DFT results

## prereaction complex for the ligand exchange NiHCl(g) + SiH₄(g) → NiH₂(g) + SiH₃Cl(g), total spin 1
ωB97X-D3(BJ) results
fragment spin population of reactant 1: 1.86

## the product complex of the gas-phase ligand exchange IrF6 + In(CH3)3 → Ir(CH3)F5 + In(CH3)2F, quartet
ωB97X-D3(BJ) results
fragment spin population of reactant 1: 2.03

## prereaction complex for the ligand exchange MoHCl₃(g) + AlH₃(g) → MoH₂Cl₂(g) + AlH₂Cl(g), total spin 1
ωB97X-D3(BJ) results
fragment spin population of reactant 1: 1.93